| Formula | Space group | System | expt. | Functional | Remark | Result |
|---|---|---|---|---|---|---|
| tetragonal dinickel silicide (Ni$_{2}$Si) | P4/nmm | - | Ni2Si (Pnma): plasma energy = 2.4 eV (optical) | PBEsol | - | Drude plasma energy (mean over directions) 3.243 eV; Drude plasma energy (in the basal plane) 3.364 eV; Drude plasma energy (along c) 2.986 eV; resistivity times mean free path, ρλ (mean over directions) 25.42 10⁻¹⁶ Ω m²; resistivity times mean free path, ρλ (in the basal plane) 22.95 10⁻¹⁶ Ω m²; resistivity times mean free path, ρλ (along c) 32.38 10⁻¹⁶ Ω m² |
| tetragonal CdSn$_{3}$ | I4/mmm | same cell size and shape as InSn$_{3}$ | - | r2SCAN | - | Drude plasma energy (mean over directions) 8.742 eV; Drude plasma energy (in the basal plane) 8.406 eV; Drude plasma energy (along c) 9.378 eV; resistivity times mean free path, ρλ (mean over directions) 8.311 10⁻¹⁶ Ω m²; resistivity times mean free path, ρλ (in the basal plane) 8.972 10⁻¹⁶ Ω m²; resistivity times mean free path, ρλ (along c) 7.245 10⁻¹⁶ Ω m² |
| rhombohedral zinc germanium arsenide (ZnGeAs$_{2}$) | R3m | - | - | PBEsol | doubtful | Drude plasma energy (mean over directions) 2.172 eV; Drude plasma energy (in the basal plane) 2.306 eV |
| orthorhombic HfZrC | Pmn2$_{1}$ | same cell size and shape as HfTiC | - | r2SCAN | doubtful: two programs disagree under PBEsol | Drude plasma energy (mean over directions) 4.473 eV |
| tetragonal HfZr$_{2}$Cu | P4/mmm | same cell size and shape as HfZr$_{2}$Ag | - | PBEsol | doubtful | Drude plasma energy (mean over directions) 3.035 eV; Drude plasma energy (in the basal plane) 3.167 eV; Drude plasma energy (along c) 2.754 eV; resistivity times mean free path, ρλ (along c) 29.26 10⁻¹⁶ Ω m² |
| AlNiCu4 | P4/mmm | - | - | PBEsol | doubtful: it relaxed to a cell whose proportions differ from the given one's by over 8% | Drude plasma energy (mean over directions) 6.164 eV; Drude plasma energy (in the basal plane) 6.145 eV; Drude plasma energy (along c) 6.201 eV; resistivity times mean free path, ρλ (mean over directions) 8.388 10⁻¹⁶ Ω m²; resistivity times mean free path, ρλ (in the basal plane) 8.363 10⁻¹⁶ Ω m²; resistivity times mean free path, ρλ (along c) 8.439 10⁻¹⁶ Ω m² |
| tetragonal CuIn$_{2}$ | P4/nmm | - | - | PBEsol | - | Drude plasma energy (mean over directions) 8.134 eV; Drude plasma energy (in the basal plane) 8.427 eV; Drude plasma energy (along c) 7.514 eV; resistivity times mean free path, ρλ (mean over directions) 9.494 10⁻¹⁶ Ω m²; resistivity times mean free path, ρλ (in the basal plane) 8.882 10⁻¹⁶ Ω m²; resistivity times mean free path, ρλ (along c) 11.01 10⁻¹⁶ Ω m² |
| orthorhombic Mg$_{2}$La$_{3}$Zn | Cmmm | - | - | r2SCAN | - | Drude plasma energy (mean over directions) 3.234 eV; resistivity times mean free path, ρλ (mean over directions) 17.75 10⁻¹⁶ Ω m² |
| ZrNiCu4 | F-43m | - | - | PBEsol | doubtful: two programs disagree under PBEsol | Drude plasma energy (mean over directions) 2.616 eV |
| tetragonal SrMg$_{2}$Si$_{2}$ | I4/mmm | same cell size and shape as BaMg$_{2}$Si$_{2}$ | - | r2SCAN | doubtful: two programs disagree under PBEsol | Drude plasma energy (mean over directions) 2.476 eV; resistivity times mean free path, ρλ (mean over directions) 43.09 10⁻¹⁶ Ω m²; resistivity times mean free path, ρλ (along c) 38.59 10⁻¹⁶ Ω m² |
| RbAg5 | P6/mmm | - | - | r2SCAN | - | Drude plasma energy (mean over directions) 5.315 eV; Drude plasma energy (in the basal plane) 4.674 eV; Drude plasma energy (along c) 6.408 eV; resistivity times mean free path, ρλ (mean over directions) 17.43 10⁻¹⁶ Ω m²; resistivity times mean free path, ρλ (in the basal plane) 21.08 10⁻¹⁶ Ω m²; resistivity times mean free path, ρλ (along c) 12.94 10⁻¹⁶ Ω m² |
| tetragonal AgInSn | I4mm | - | - | r2SCAN | - | Drude plasma energy (mean over directions) 8.918 eV; Drude plasma energy (in the basal plane) 9.409 eV; Drude plasma energy (along c) 7.844 eV; resistivity times mean free path, ρλ (mean over directions) 8.278 10⁻¹⁶ Ω m²; resistivity times mean free path, ρλ (in the basal plane) 7.606 10⁻¹⁶ Ω m²; resistivity times mean free path, ρλ (along c) 10.05 10⁻¹⁶ Ω m² |
| InZn5 | P4/mmm | - | - | r2SCAN | doubtful | Drude plasma energy (mean over directions) 10.13 eV; Drude plasma energy (in the basal plane) 10.47 eV; Drude plasma energy (along c) 9.421 eV; resistivity times mean free path, ρλ (mean over directions) 7.753 10⁻¹⁶ Ω m²; resistivity times mean free path, ρλ (in the basal plane) 7.447 10⁻¹⁶ Ω m²; resistivity times mean free path, ρλ (along c) 8.446 10⁻¹⁶ Ω m² |
| trigonal Zn$_{2}$Al | P$\bar{3}$m1 | - | - | PBEsol | - | Drude plasma energy (mean over directions) 9.187 eV; Drude plasma energy (in the basal plane) 9.764 eV; Drude plasma energy (along c) 7.907 eV; resistivity times mean free path, ρλ (in the basal plane) 7.574 10⁻¹⁶ Ω m² |
| orthorhombic La$_{2}$RuGe | Amm2 | - | - | PBEsol | doubtful | Drude plasma energy (mean over directions) 3.011 eV; resistivity times mean free path, ρλ (mean over directions) 22.35 10⁻¹⁶ Ω m²; transverse speed of sound in a polycrystal 1.585 km/s; elastic Debye temperature 184.0 K |
| cubic MgRh$_{3}$B | Pm$\bar{3}$m | - | - | PBEsol | - | Drude plasma energy (mean over directions) 4.499 eV; resistivity times mean free path, ρλ (mean over directions) 9.841 10⁻¹⁶ Ω m²; Poisson's ratio (Hill average) 0.270; longitudinal speed of sound in a polycrystal 6.320 km/s; transverse speed of sound in a polycrystal 3.546 km/s; elastic Debye temperature 495.4 K |